crystal & space group & system & theory & calculated band gap [eV] \\
\hline
InAlO3 & R32, #155 & - & GW (G0W0@PBE) & 4.0 \\
Pt4S3Se5 & P3m1 & - & PBE+D3(BJ) & 0.0 \\
Ge5SiN8 & R-3m, #166 & -3.6% [1-100] uniaxial strain, lateral dimensions fixed & DFT (LDA) & 2.0 \\
ZnCu2 & I4/mmm, #139 & biaxially strained by -1% in the (001) plane & revPBE & 0.0 \\